First-principles data

According to r2SCAN+rVV10, a (301)-oriented surface of CaAc2Ge2 in P4/mbm, No. 127 has an E_surf of 1.13 J/m².
At the DFT-r2SCAN level, a (101)-oriented surface of BaZrTe3 in Pnma, No. 62 shows an E_surf of 0.31 J/m².
At the DFT-r2SCAN level, a (10-10)-oriented surface of Sr5Al6 in P-6m2, No. 187 shows an E_surf of 0.72 J/m².
At the DFT-r2SCAN level, a (10-10)-oriented surface of LaIrSn in P-62m, No. 189 shows an E_surf of 1.14 J/m².